Task: estimate the HSEsol result for a free-standing 2D crystal of Pt₂S₃Se.
Answer: calculated widest gap near the Fermi level 2.318 eV and calculated gap between filled and empty levels 2.318 eV

Task: estimate the HISS result for a neutral interstitial C atom in CaCo₃B₂ (P6/mmm) (36-atom supercell).
Answer: density of states within about 0.4 eV of the Fermi level 0.152 states/eV per atom

Q: What does PBEsol give for GaAlN₂ (Pca2₁)?
A: The calculated band gap is 3.0 eV.

Task: estimate the HSE06 result for a BaIn₄Bi₂(100) slab (P4₂/mnm) (9.1 Å slab).
Answer: work function 3.9 eV

Task: estimate the LDA result for a Sc₃AsTe(010) slab (P2₁/m) (5.9 Å slab).
Answer: work function 3.2 eV

Q: What does PBEsol give for a neutral Sn vacancy in Sr2PbSnO6 (P21/c) (40-atom cell)?
A: The net spin moment of the cell is 4 μB and the largest spin moment on one atom is 0.469 μB.

Task: estimate the r2SCAN+SOC result for Hf substituting for Ta (site 2 of 4) in Ta2NbCN2 (Cm) (1 in 12).
Answer: substitution energy 0.2 eV

Task: estimate the SevenNet-0 (machine-learned potential) result for Bi₄AlGa₃O₁₂ (P2).
Answer: shear modulus (Hill average) 37.40 GPa, Young's modulus (Hill average) 96.95 GPa, highest zone-centre vibration of the computed cell 706.9 cm⁻¹, energy of mixing from BiGaO3 and BiAlO3 in the Pcca structure 2.852 meV/atom, Poisson's ratio (Hill average) 0.296 and longitudinal speed of sound in a polycrystal 4.200 km/s

Q: What does SCAN+rVV10 give for a neutral Ba monovacancy (6-fold site) in Ba₄N₂HBr (R3̄m) (vs. pure elements, 32 atoms/cell) (remark: doubtful: it includes the strain energy of another functional's geometry)?
A: The formation energy is 3.8 eV.

Q: What does PBEsol give for a Sc₃Pd₂Al₃Si(101̄0) slab (P6̄2m) (6.1 Å slab)?
A: The work function is 3.6 eV.

Task: estimate the LDA result for Cs₂InBiI₆ (R3̄).
Answer: electron effective mass 0.18 electron masses

Task: estimate the BLYP+D3 result for a neutral Ge vacancy in SnGe2SiO8 (Cmmm) (24-atom cell).
Answer: net spin moment of the cell 3.973 μB and largest spin moment on one atom 0.587 μB

Task: estimate the HSE06 result for the (101) surface of Cs2TeCl4I2 (I4/mmm) (18.8 Å film).
Answer: ionization energy 6.2 eV

Q: What does HSE06 give for Cd substituting for Ca in CaSi2 (I41/amd) (1 in 18) (remark: doubtful: it includes the strain energy of another functional's geometry)?
A: The substitution energy is 3.0 eV.

Q: What does r2SCAN+D3(BJ) give for Mg₇Pt₂Au₂ (Imm2) (remark: doubtful: it includes the strain energy of another functional's geometry)?
A: The formation energy is -0.6 eV per atom.

Task: estimate the MS1 result for a TiAl₁₂(001) slab (Im3̄) (3.8 Å slab) (remark: doubtful: it includes the strain energy of another functional's geometry).
Answer: surface energy 1.1 J/m²

Task: estimate the PBEsol result for Fe substituting for Mn in MnSnF₆ (P1̄) (on 1 of 4 sublattice sites).
Answer: net spin moment of the cell 0.926 μB and largest spin moment on one atom 4.280 μB

Q: What does vdW-DF2 give for a Ti₅Ni₆Al(001) slab (Immm) (12.0 Å slab) (remark: doubtful: it includes the strain energy of another functional's geometry)?
A: The surface energy is 1.5 J/m².

Q: What does PBEsol give for FePd₃Pt (Cm)?
A: The bulk modulus is 212 GPa.

Task: estimate the LDA result for a free-standing 2D crystal of YSI (Pmmn) (number of layers: 1).
Answer: electron effective mass 0.53 electron masses

Q: What does PBEsol give for neutral interstitial O in Lu₂O₂Se (P6₃/mmc) (vs. pure elements, 30 atoms/cell)?
A: The formation energy is -0.3 eV.

Q: What does HSE06 give for Se substituting for Ag in AgGaTe2 (I-42d) (1 in 8)?
A: The calculated widest gap near the Fermi level is 0.862 eV and the calculated gap between filled and empty levels is 0.000 eV.
In experiments on undoped AgGaTe2 (chalcopyrite, I-42d), the band gap is 1.31 eV (300 K, direct).

Q: What does PBEsol give for a MnFePtNi₃(110) slab (P4mm) (5.6 Å slab)?
A: The mean distance to the nearest neighbour is 2.430 Å, the distance between the film's outermost nuclei is 4.082 Å and the shortest distance between two atoms is 2.378 Å.

Q: What does r2SCAN+D3(BJ)-ATM give for a free-standing 2D crystal of Mo₂S₃Se (Pmc2₁) (4 monolayers) (remark: doubtful)?
A: The electron affinity is 5.6 eV.

Q: What does r²SCAN give for neutral Cd on the Mg site in Cs₂MgCdBi₂ (P4̄m2) (24-atom supercell)?
A: The mean outward shift of the defect site's first shell of neighbours is 0.028 Å and the largest shift of a host atom is 0.046 Å.

Q: What does HSE06 give for a PtZn₃(100) slab (I4/mmm) (3.7 Å slab) (remark: doubtful: it includes the strain energy of another functional's geometry)?
A: The surface energy is 1.1 J/m².

Q: What does HSE06 give for the (110) surface of RhPt5Pd4 (P4/mmm) (3.9 Å film)?
A: The calculated band gap is 0.0 eV.

Task: estimate the MACE-MPA-0 (machine-learned potential) result for neutral In on the Ga site in In₆Ga (C2/m) (28-atom host supercell, In-rich regime) (remark: doubtful: it relaxed to a cell whose proportions differ from the given one's by over 8%).
Answer: formation energy 0.0 eV

Q: What does HSE12 give for the (100) surface of Fe3Al2B2 (Cmmm) (7.2 Å film)?
A: The calculated band gap is 0.0 eV.

Q: What does PBEsol give for a TiSiO₄(010) slab (Cmmm) (6.3 Å slab)?
A: The electron affinity is 6.4 eV.

Task: estimate the PET-OMAD-S (machine-learned potential) result for Mg₄Te₃S (Cm).
Answer: formation energy -0.9 eV per atom

Q: What does PBEsol give for a neutral Al monovacancy (next to 4 P) in GaAl₃P₃Sb (P3m1) (vs. pure elements, 32 atoms/cell) (remark: doubtful)?
A: The formation energy is 3.8 eV.